Simulation summary

Within B2GP-PLYP-D3(BJ)//ωB97X-D3(BJ), the reaction TeOF(g) + e⁻ → TeO⁺(g) + F(g) + 2e⁻ (remark: not checked against measurements) is found to have a thermochemical threshold energy at 0 K of 12.71 eV.
a freestanding HfO2 membrane with (001) faces and 6 cation layers, derived from the tetragonal P42/nmc polymorph (indexed on a 3.6 × 3.6 × 5.2 Å cell, 1×2 cell, bare) was studied in r2SCAN+rVV10 (remark: not checked against measurements; it may have no barrier to the lower form; only metastable), where its spacing between cation layers 1 and 2 (counted from the surface, mean of both faces) equals 2.625 Å, its spacing between cation layers 2 and 3 (counted from the surface, mean of both faces) equals 2.603 Å and its spacing between cation layers 3 and 4 (counted from the surface, mean of both faces) equals 2.596 Å.
Within HSE06 hybrid DFT, a complex of an Al-on-Si substitution and an interstitial O atom in β-trisilicon tetranitride (charge 0, spin 1/2, about C1 symmetry, nucleus: Al with 4 N at 1.80 to 1.99 Å and 1 O at 1.99 Å, part of the defect, 1.99 Å from the atom with the most spin) (remark: the isotropic part lacks core polarization) is found to have an isotropic ²⁷Al hyperfine coupling a of -20.0 MHz and an axial ²⁷Al hyperfine coupling b (A∥ = a + 2b) of 0.59 MHz.
Within PBE0-D3(BJ)//ωB97X-D3(BJ), the loss of Cl⁻ from ZrCl4(OH2) on gas-phase electron attachment to leave neutral ZrCl3(OH2) (remark: not checked against measurements) is found to have a thermochemical threshold energy at 0 K of 1.19 eV.